Calculated properties

unimolecular decomposition of SbH2I(g) to SbHI(g) and H(g); r2SCAN-D4//ωB97X-D3(BJ) (remark: not checked against measurements); 0 K bond dissociation energy: 2.57 eV
amorphous InGaZnO4, In atom (neighbours O at 2.06, 2.12, 2.15, 2.20 and 2.31 Å; nearest metal In at 3.27 Å; 4.99 Å from the defect) at an O vacancy (charge +1; the missing O was bonded to 1 In and 3 Zn; nearest metals Zn at 1.9 Å, Zn at 2.0 Å, In at 2.2 Å, Zn at 2.4 Å and Ga at 3.4 Å); r²SCAN (remark: not checked against measurements; a learned potential made the glass; it may ionize in a larger cell; this method's Ga and In couplings were 30 to 70% too small in two measured radicals; the isotropic part lacks core polarization; this form is never the stable one in HSE06); a_iso(¹¹⁵In): 253 MHz; weakest principal hyperfine coupling to the indium-115 nucleus: 251 MHz; A_mid(¹¹⁵In) (hyperfine principal value of intermediate magnitude): 251 MHz; ¹¹⁵In A-tensor principal value (largest by absolute value): 257 MHz
reaction of the OH⁻ anion with Si(OH)3–OSiH3 (model compound for SiO2) that cleaves the Si–O linkage in water, 2 additional explicit water molecules, 1 M etchant, associative mechanism; DLPNO-CCSD(T)/CBS//B3LYP-D4 plus ωB97M-V/SMD solvation (remark: this method missed its lab check; the change with temperature is unreliable); per-bond log10 TST rate (rate in s⁻¹) for 1 M etchant at T = 80 °C: 4.9
amorphous gallium-zinc oxide (1:1 Ga:Zn), Zn atom (neighbours O at 1.97, 1.99, 1.99 and 2.04 Å; nearest metal Ga at 2.77 Å; 5.29 Å from the defect) at an O vacancy (charge +1; the missing O was bonded to 2 Ga and 1 Zn; nearest metals Ga at 1.5 Å, Ga at 2.0 Å, Zn at 2.1 Å, Ga at 3.3 Å and Ga at 3.4 Å); LAK on r2SCAN geometries (remark: a learned potential made the glass; this form is never the stable one in HSE06); local s spin magnetization inside the PAW sphere: 0.003 electrons; p-projected spin density integrated over the atomic PAW sphere: 0.002 electrons; local d spin magnetization in the PAW sphere: 0.001 electrons
amorphous In-Ga-Zn oxide (In:Ga:Zn = 1:1:2), Zn atom (bonded to 4 O at 1.93 to 1.97 Å), defect-free, quenched sample 5; r2SCAN with semicore states (remark: such values missed their lab check; a learned potential made the glass); ⁶⁷Zn quadrupolar coupling constant C_Q: -10.9 MHz
amorphous In2O3, In atom (bonded to 5 O at 2.04 to 2.42 Å), defect-free, melt-quenched sample 2; LAK on r2SCAN geometries (remark: such values missed their lab check, which had only other elements; a learned potential made the glass); ¹¹⁵In NMR quadrupolar coupling parameter C_Q: 119 MHz
Si2ON2 (Cmc21), interstitial Mn; r²SCAN (remark: a lower state may be missing); unpaired electron number in the q = +2 state: 5; unpaired electron number in the q = +1 state: 4; unpaired electron number in the q = -1 state: 4; unpaired electron number in the q = -2 state: 1; local magnetic moment on the Mn atom in charge state +2, within its PAW sphere: 4.54 μB; local magnetic moment on the Mn atom in charge state +1, within its PAW sphere: 3.73 μB
Mo(110)-(2×1)-O (0.5 ML, threefold hollow sites), reaction HfCl4 → HfCl3* + Cl*, 1.12 nm² supercell; RPBE//r2SCAN+rVV10 (remark: not checked against measurements); reaction energy to the adsorbed products, relative to the separated reactants: -0.23 eV